{"formula": "Ti2GeN", "sg": "P63/mmc", "xc": "r²SCAN with the coupling to phonons", "Sommerfeld constant γ from r2SCAN [mJ/(mol K²)]": 6.65}
{"formula": "TiP-type hafnium monophosphide", "sg": "P63/mmc", "xc": "r²SCAN with the coupling to phonons", "Sommerfeld constant γ from r2SCAN [mJ/(mol K²)]": 1.67}
{"formula": "Ti3AlO", "sg": "Cmcm", "xc": "r²SCAN with the coupling to phonons", "Sommerfeld constant γ from r2SCAN [mJ/(mol K²)]": 8.76}
{"formula": "Sr2Ag3Al", "sg": "Cm", "xc": "r²SCAN with the coupling to phonons", "Sommerfeld constant γ from r2SCAN [mJ/(mol K²)]": 13.17}
{"formula": "Sc5Ge2Bi2", "sg": "Cmce", "xc": "r²SCAN with the coupling to phonons", "Sommerfeld constant γ from r2SCAN [mJ/(mol K²)]": 16.27}
{"formula": "Zr4MoC4", "sg": "I4/m", "xc": "r²SCAN with the coupling to phonons", "Sommerfeld constant γ from r2SCAN [mJ/(mol K²)]": 12.33}
{"formula": "HfZr4O", "sg": "C2/c", "xc": "r²SCAN with the coupling to phonons", "Sommerfeld constant γ from r2SCAN [mJ/(mol K²)]": 10.44}
{"formula": "Sc3O2N", "sg": "Immm", "xc": "r²SCAN with the coupling to phonons", "Sommerfeld constant γ from r2SCAN [mJ/(mol K²)]": 6.04}